Calculated properties

crystal  symmetry  case  theory  density of states within about 0.2 eV of the Fermi level [states/eV per atom]  energy relative to the unstrained cell [meV/atom]  uniaxial stress, positive in tension [GPa]
Zr2SSeTe2  P3m1  +0.8% uniaxial deformation along [11-20]  HSE06+D3(BJ)  0.175  0.464  0.750